| Crystal | System | Theory | Remark | Impurity segregation energy from substitutional solution in bulk aluminum, energetically most favourable site (negative if bound) [eV] |
|---|---|---|---|---|
| Mg segregated at the Σ5 (210)[001] symmetric tilt grain boundary in fcc Al | A = 0.89 nm² per solute | GGA-PBEsol | the same calculation in r2SCAN missed its lab check | -0.33 |